{"compound": "CdCl2-type cadmium(II) bromide", "system": "free-standing 2D crystal, 1 monolayer", "method": "PBEsol+D3", "ionization potential [eV]": 7.33}